DFT results

r2SCAN run on GaN (gallium mononitride), Na substituting for Ga, charge -1, Cs but nearly C3v symmetry, local vibrational mode: the highest of 8, mostly of atoms other than the defect's Na (remark: may lie within the host's longitudinal optical band) finished: proportion of the vibrational mode's kinetic energy carried by an N neighbour 2.19 Å away from the Na of the defect (greater share of 2 such neighbours) = 0.43, KE(N)/KE(mode) for N at 2.19 Å from defect Na (lower ratio of 2 such atoms) = 0.33
r2SCAN run on bixbyite In2O3 in Ia-3, N on O's site next to Ti on In's site, charge 0, C1 symmetry, local vibrational mode: the 3rd highest of 3, mostly of atoms other than the defect's N, in a phonon gap (remark: the structure may be metastable in r2SCAN; may lie within the host's longitudinal optical band) finished: normalized kinetic energy distribution (KED) weight in the mode for a neighboring O atom 2.73 Å away from the defect's N = 0.15, kinetic energy distribution (KED) fraction for one titanium atom 1.85 Å from the defect's nitrogen = 0.15, kinetic energy distribution (KED) fraction for one oxygen atom in the vicinity of the defect = 0.14, kinetic energy distribution (KED) fraction for one indium atom in the vicinity of the defect = 0.09, normalized kinetic energy distribution (KED) weight in the mode for a neighboring In atom 2.26 Å away from the defect's N = 0.03
r2SCAN run on alpha-aluminum(III) oxide in R-3c, No. 167, Si-Si pair (Si_Al–Si_Al), charge -2, C3 symmetry, local vibrational mode: the highest of 2, 2-fold degenerate finished: fraction of the mode's kinetic energy localized on the defect's Si atom = 0.36, highest single-atom kinetic energy fraction of the mode among 3 O neighbors at 1.64 Å from the defect Si atom = 0.18, KE(O)/KE(mode) for O at 1.64 Å from defect Si (2nd highest ratio of 3 such atoms) = 0.18, kinetic energy distribution (KED) fraction for the 3rd most contributing of 3 O atoms located 1.64 Å from the defect Si = 0.17